* Mg/Ta co-substituted wurtzite GaN with cation-site fractions of 8.33% Mg and 4.17% Ta, stress-free, one quasi-random Ga42Mg4Ta2N48 cell: HSE06 hybrid DFT (remark: not checked against measurements) longitudinal acoustic velocity along c (open circuit) 7.73 km/s
* wurtzite GaN with B on 12.5% of the cation sites, stress-free, one quasi-random Ga42B6N48 cell: r2SCAN meta-GGA (remark: not checked against measurements) longitudinal acoustic velocity along c (open circuit) 8.14 km/s
* wurtzite ZnS containing 16.7 at.% calcium relative to total cations, stress-free, one quasi-random Zn40Ca8S48 cell: HSE06 hybrid DFT (remark: not checked against measurements) longitudinal acoustic velocity along c (open circuit) 5.17 km/s
* wurtzite GaN containing 8.33 at.% scandium relative to total cations, stress-free, one quasi-random Ga44Sc4N48 cell: r2SCAN+rVV10 (remark: not checked against measurements) longitudinal acoustic velocity along c (open circuit) 7.86 km/s
* wurtzite-type AlN with B substituting 16.7% of the cations in c-axis-oriented columns, stress-free, Al40B8N48 cell: DFT-LDA longitudinal acoustic velocity along c (open circuit) 11.02 km/s
* wurtzite Al₀.₇₅Sc₀.₂₅N containing 8.33 at.% lutetium relative to total cations, stress-free, one quasi-random Al32Sc12Lu4N48 cell: r2SCAN meta-GGA longitudinal acoustic velocity along c (open circuit) 8.13 km/s
* wurtzite AlN containing 50 at.% scandium relative to total cations, (0001) film at -3% biaxial strain, one quasi-random Al24Sc24N48 cell: r2SCAN+rVV10 (remark: not checked against measurements) longitudinal acoustic velocity along c (open circuit) 8.26 km/s
* w-AlN with 4.17% P on the anion sublattice, stress-free, Al48P2N46 cell: DFT-LDA longitudinal acoustic velocity along c (open circuit) 10.87 km/s